Computed values

DFT-PBEsol predicts that YSc6N7 in No. 12 (ε_biax = +2% in the (010) plane) has a computed band gap E_g of 0.0 eV.
DFT-PBE predicts that a sheet of WReO6 (remark: doubtful) has a vacuum work function of 5.8 eV.
DFT-PBE gives Sc2O2Se in No. 139 a mean atomic volume of 15 Å³/atom.
DFT-PBE predicts that Mg4SSe3 in No. 160 has a formation energy per atom of -1.3 eV/atom.
PBE+D3(BJ) predicts that Se in No. 152 (ε_biax = -1% in the (0001) plane) has a perpendicular strain ε_⊥ along the (0001) normal of 0.575 %.
DFT-PBEsol predicts that Hf3ZrO8 in No. 111 has a computed minimum vertical band gap of 4.464 eV.
SevenNet-0 (machine-learned potential) gives Mo4GaCP2 in No. 164 a K_0 of 239 GPa.
PW91 gives W3VO8 in C2/m a DOS within ~0.4 eV of E_F of 0.441 states/eV per atom.
DFT-PBEsol gives Sc2TiSiO7 in No. 8 (+0.5% [100] uniaxial strain) an elastic strain energy of 0.176 meV per atom and a stress along the uniaxial loading direction (positive for tension) of 1.021 GPa.
DFT-PBEsol gives K3Na3Au6As4 in No. 8 a mean atomic volume of 25 Å³/atom.
DFT-PBE predicts that Rh2Co4Ni in No. 44 has a unit cell dimension a of 2.594 angstrom, a b of 3.590 angstrom, a lattice constant c of 18.01 angstrom, a ρ_calc of 9.908 g cm⁻³, a mean NN distance of 2.467 angstrom and a minimum first-shell distance around Ni of 2.446 angstrom.
GFN1-xTB (tight binding) gives W4S5Se3 in No. 156 a mean atomic volume of 18 Å³/atom.